Simulation summary

1. amorphous oxide of Ga and Zn in the atomic ratio 5:1, O atom (bonded to 2 Ga and 1 Zn at 1.80 to 2.10 Å), quenched sample no. 7, free of defects: LAK on r²SCAN geometries (remark: such values missed their lab check; a learned potential made the glass) quadrupole coupling C_Q of ¹⁷O 4.83 MHz
2. CuAu-type GaInAs2, As_Ga center, total magnetic moment 1 μB for q = +1 and 0 μB for q = 0: r²SCAN + one-dimensional multiphonon theory with HSE06 coupling (remark: one charge would lose its carrier to a band; such values missed their lab check badly, and real capture can be far faster) direct multiphonon capture cross-section at 300 K (electron capture at charge +1) 3.9e-15 cm²
3. otherwise clean α phase of the c(4×4) reconstruction of GaAs(001), reaction CH3* + H* → CH4(g) (recombinative desorption) at the two atoms of one dimer (Ga-CH3 and As-H), site: central dimer of a block, cell area: 1.28 nm²: RPBE//r²SCAN+rVV10 (remark: not checked against measurements; the surface rearranged as it relaxed) reaction energy (to the separated products) -0.68 eV, reaction energy (to the adsorbed products, before desorption) -0.60 eV, desorption energy of the gaseous product -0.08 eV
4. m-HfO2, (Si_Hf + V_Hf) complex, charge -3, C1 symmetry, local vibrational mode: the 3rd highest of 3, mainly a stretch of O-Si: RPBE at r²SCAN's lattice (remark: its lab check passed, but had no case like this; may lie within the host's longitudinal optical band) harmonic wavenumber 838 cm-1
5. amorphous oxide of In and Zn in the atomic ratio 2:1, O atom (of a hydroxyl; neighbours Zn at 2.13 Å (which has 5 O), In at 2.17 Å (6 O), In at 2.27 Å (6 O); H at 0.978 Å; 0.98 Å from the defect) at interstitial H (charge +1; as a hydroxyl; nearest metals Zn at 2.4 Å, In at 2.5 Å, Zn at 2.5 Å, In at 2.9 Å and Zn at 3.1 Å): HSE06 on r²SCAN geometries (remark: such values missed their lab check; a learned potential made the glass) quadrupole coupling C_Q of ¹⁷O -5.50 MHz, field-gradient asymmetry η 0.76
6. (Ca, Zr)-codoped w-AlN with Ca on 8.33% and Zr on 8.33% of cation sites, film orientation (0001), biaxial strain +2%, one Al40Ca4Zr4N48 SQS, switching path: uniform, via layered hexagonal: r²SCAN+rVV10 (remark: this method missed its lab check; real films switch at far lower fields) intrinsic coercive field from the path's steepest slope (forward) 23.3 MV/cm, intrinsic coercive field from the path's steepest slope (backward) 22.6 MV/cm
7. Mn substituting for Mo at the (114)[1-10] symmetric tilt grain boundary in C11b MoSi2, substituting for Mo 2.1 Å from the boundary plane, one solute atom per 0.81 nm²: DFT-r2SCAN (remark: not checked against measurements) segregation energy from a substitutional site in bulk MoSi2 (negative if bound) -0.56 eV
8. WSi2 (space group I4/mmm), Fe_i center: DFT-r2SCAN (remark: not checked against measurements; may not be converged with the cell's size) solution energy (against bulk Fe) 3.74 eV
9. one Cl atom on suspended graphene with a hexagonal hexavacancy whose 6 edge carbons are substituted with N: r²SCAN+rVV10 (remark: r2SCAN+rVV10 missed the one such barrier measured) energy relative to an adatom on the pristine sheet (at the transition state for passing through) 0.91 eV
10. Pt(CH3)2(cod)(g) + SiH(CH3)3(g) → PtH(CH3)(cod)(g) + Si(CH3)4(g), cod: 1,5-cyclooctadiene: PBE0-D3(BJ)//ωB97X-D3(BJ) (remark: not checked against measurements) reaction enthalpy at 298 K -42.2 kJ/mol
11. monoclinic Ga2O3, (Fe_Ga + Li_Ga) complex, charge 0, spin 5/2, on the Ga site with 4 O at a mean 1.84 Å and the Ga site with 6 O at a mean 2.00 Å, about C1 symmetry, nucleus: O with 1 Fe at 1.73 Å, 1 Ga at 1.87 Å and 1 Li at 1.96 Å, 1.73 Å from the atom with the most spin: DFT-HSE06 net p spin on the atom (in its PAW sphere) 0.096 electrons
12. ZnO, Re_Zn center, charge +2, spin 3/2, about Cs symmetry, nucleus: O with 1 Re at 1.98 Å and 3 Zn at 1.99 to 2.09 Å, 1.98 Å from the atom with the most spin, mean of 2 alike: DFT-HSE06 principal ¹⁷O hyperfine value (smallest in size) -4.71 MHz, principal ¹⁷O hyperfine value (middle in size) -15.7 MHz, principal ¹⁷O hyperfine value (largest in size) -22.1 MHz, core-polarization part of the isotropic ¹⁷O hyperfine coupling 4.42 MHz
13. GaN, (Al_Ga + Zn_Ga) complex, charge 0, spin 1/2, about C1 symmetry, nucleus: N with 3 Ga at 1.95 Å and 1 Zn at 2.24 Å, with the most spin: PBEsol on HSE06 geometries isotropic ¹⁴N hyperfine coupling a 9.70 MHz, axial ¹⁴N hyperfine coupling b (A∥ = a + 2b) 13.2 MHz, quadrupole coupling eQVzz/h of ¹⁴N 1.21 MHz, net spin on the atom (in its Voronoi cell) 0.281 electrons
14. Ti2CN (space group I4_1/amd), Mg diffusion by exchange with a vacancy, atomically ordered alloy, impurity substituting for titanium and paired with a vacant titanium site: optB86b-vdW on r²SCAN geometries (remark: the same calculation in r2SCAN missed its lab check) activation energy of diffusion at a fixed vacancy concentration 4.44 eV
15. reaction Ir(MeCp)(chd)* → Ir(chd)* + (MeCp)* on Ir(211) precovered with 1.6 (MeCp) per nm², 1.82 nm² cell, chd: 1,3-cyclohexadiene: rev-vdW-DF2 (remark: this method missed its lab check on clean surfaces' barriers; an adsorbate's ring lies on the surface, and has nearly left its metal) activation barrier from the adsorbed reactant 0.51 eV
16. Ti2N (space group P4_2/mnm), V_N–Ar complex: PBEsol on rescaled r²SCAN geometries (remark: not checked against measurements) log10 of the vacancies per host atom needed to trap half of the Ar (100 °C) -18.7, log10 of the vacancies per host atom needed to trap half of the Ar (400 °C) -10.2, log10 of the vacancies per host atom needed to trap half of the Ar (800 °C) -6.3
17. amorphous Ga-Zn oxide (Ga:Zn = 2:1), O atom (of a hydroxyl; neighbours Ga at 1.89 Å (which has 4 O), Ga at 2.14 Å (5 O); H at 0.979 Å; 0.98 Å from the defect) at interstitial H (charge +1; as a hydroxyl; nearest metals Ga at 2.3 Å, Ga at 2.6 Å, Ga at 2.7 Å, Ga at 3.1 Å and Ga at 3.3 Å): r²SCAN ΔSCF (remark: a learned potential made the glass; includes a lasting rearrangement of the glass; without the cell's charged background, about 0.2 eV higher per unit of positive charge) core-level O 1s binding-energy shift (relative to its element's mean in the defect-free film) 1.22 eV
18. AlN, (Ge_Al + Sc_Al) complex, q = 0, S = 1/2, approximately C1 symmetry: DD-PBE0 on HSE06 geometries (remark: this charge is never the stable one) net spin on all the Al atoms 0.15 electrons, net spin on all the Ge atoms 0.24 electrons, net spin on all the N atoms 0.41 electrons, net spin on all the Sc atoms 0.20 electrons
19. titanium on the gallium site near the interface of a-HfO2 on a-InGaZnO4, 2.9 angstroms inside the InGaZnO4 (amorphous) from interface 1: DFT-HSE06 (remark: one site in one model; shallow levels aren't counted) stable charge across the gap of amorphous InGaZnO4 1 e
20. TiRu (space group Pm-3m), Cr_Ti center: DFT-r2SCAN (remark: not checked against measurements) solution energy (against bulk Cr and bulk Ti) 2.06 eV
21. amorphous-phase Ni3Si, quenched from the melt, started from a ferromagnetic spin configuration: LDA on PBEsol geometries (remark: one sample is partly crystalline; a learned potential made the glass) mean size of an atom's magnetic moment 0.00 μB, largest size of an atom's magnetic moment 0.00 μB
22. c-BN, (C_B + H_i) complex, +1 charge state, S = 1/2, near-C3v symmetry: DFT-HSE06 net spin on all the B atoms 0.11 electrons, net spin on all the C atoms 0.46 electrons, net spin on all the H atoms 0.11 electrons, net spin on all the N atoms 0.32 electrons
23. InSb (F-43m) with C on 3.12% of the Sb sites (4.5×10²⁰ cm⁻³), periodic array of neutral dopants, at the undoped r2SCAN+rVV10 lattice, no spin-orbit coupling: DFT-r2SCAN (remark: not checked against measurements; the doped cell's gap is inverted) Fermi level below the valence band edge 0.180 eV, Fermi level below the conduction band edge 0.064 eV
24. second transition state in the aqueous oxidation of the Si-Si bond of SiH(SiH3)F-SiH3 (a cluster model of silicon) by H2O2 with NH3, 3 further explicit waters, etchant at 1 mol/L, its parts already together, multistep oxidation; at this point: Si-O forms, Si-Si breaks, O-O breaks and 2 H transfers: ωB97M-V/SMD//B3LYP-D4 Si-Si Wiberg bond order (bond to the leaving group) 0.69, intrinsic atomic orbital charge on the central Si 0.93 e, intrinsic atomic orbital charge on the leaving Si 0.26 e
25. interstitial hydrogen in amorphous indium tin zinc oxide (In:Sn:Zn = 1:1:1), Δμ = 0 relative to ½H2, E_F = CBM, sample 5 with 150 atoms: DFT-r2SCAN (remark: a learned potential made the glass; not checked against measurements) formation energy at the most stable site (charge +1) -1.59 eV, formation energy at the most stable site (charge -1, counting only the hydride at -1) 0.68 eV
26. VN (space group P-6m2), Cr migration by the vacancy mechanism, on V's site, paired with a vacancy of V: PBEsol on r²SCAN geometries (remark: not checked against measurements) solute-vacancy binding energy (positive if they attract) 0.04 eV
27. initially clean Al(111) with 3.6 O atoms added per nm², recoil ejection of O from the surface, 0.83 nm² slab at 0 K, outermost O launched along the outward normal, 3 bonds to substrate Al: DFT-r2SCAN (remark: this method missed its lab check on differences between elements' cohesive energies) frozen-atom removal energy (to take neutral O far away with every atom frozen) 7.96 eV
28. the aqueous oxidation of the Si-H bond of Si(SiH3)3-H (a cluster model of silicon) by H2O2, no further explicit waters, etchant at 1 mol/L, one-step oxidation: LC-ωPBE-D3(BJ)/SMD//B3LYP-D4 (remark: this method missed its lab check; the change with temperature is unreliable; a closed shell was kept, though an open one is lower; B3LYP-D4 and ωB97M-V disagree, so the saddle may be misplaced) log10 of the Eyring rate per bond in s⁻¹ (80 °C, 1 mol/L of etchant) -19.2
29. reaction Si2Cl6* → 2 SiCl3* on Si-terminated PtSi(011) (axes b < a < c) precovered with 15.8 Si per nm², slab cell with a surface area of 1.58 nm²: RPBE//rev-vdW-DF2 (remark: the search may have missed a lower arrangement of the layer; DFT didn't follow the whole path; the reactant is unbound in this method, so this means little) activation barrier from the adsorbed reactant 1.36 eV
30. sphalerite-type AlN with Mg and Zr occupying 12.5% and 12.5% of the cation sublattice, respectively, fully relaxed Al36Mg6Zr6N48 supercell, one special quasi-random structure: HSE06 on r²SCAN+rVV10 geometries (remark: not checked against measurements) energy relative to the wurtzite phase 45.6 meV per formula unit
31. Si2Cl6* dissociation into SiCl2SiCl3* and Cl* on Si-terminated TaSi2(10-12) with 15.7 preadsorbed F atoms per nm², slab cell with a surface area of 1.53 nm²: optB88-vdW//rev-vdW-DF2 (remark: the same calculation in rev-vdW-DF2 missed its lab check on clean surfaces' barriers; the layer has a lower arrangement that the search missed; the barrier may be far too high, as the path may not begin at the reactant's lowest pose; the surface itself rearranges; counts from the reactant's rearranged layer; the top may be too high, as its layer is in a higher form than the reactant's; the search may have missed a lower arrangement of the layer; may include a further rebuilding of the surface; no saddle was found on the path) energy of the proposed path's top relative to the gas-phase reactant 1.62 eV, energy of the proposed path's top less that on the clean surface, both relative to the gas 1.93 eV
32. Al8SbAs7 (space group F-43m), H_i center, atomically ordered alloy, growth limit most favourable to defect formation, hydrogen chemical potential of -0.71 eV measured from the element: r²SCAN with HSE06 band edges (remark: a lower state may be missing; not checked against measurements) formation energy with Fermi level at valence band top (charge +1) 1.25 eV, formation energy with Fermi level at valence band top (charge -1) 2.61 eV, formation energy with Fermi level in mid gap 1.78 eV